Calculated properties

compound  space group  system  theory  result
La3GaO  Pm-3m  -  r²SCAN  r2SCAN resistivity of a square wire of width 8 nm at 300 K, including any spin-orbit correction 41.4 μΩ·cm; electron Drude lifetime τ_D at T = 300 K from r2SCAN, with spin–orbit correction if any 10.7 fs; r2SCAN Ziman electron-phonon resistivity at 77 K, SOC-corrected where applicable 5.66 μΩ·cm; plasma energy ħω_p calculated with r2SCAN, including any SOC shift 3.95 eV; phonon-limited (1/ρ)(dρ/dT) at T = 300 K 0.355 % per K; r2SCAN electrical resistivity anisotropy ratio (max/min, including any SOC correction) 1.00
tetragonal Li2EuSiSe4  No. 121  -  HSE06  computed bandgap 2.49 eV
orthorhombic TiWB  No. 63  (111) face  r²SCAN  specific surface energy 3.12 J m⁻²
tetragonal Cu2ZnBr4  No. 111  -  HSE06  mean atomic volume 26.3 Å³ per atom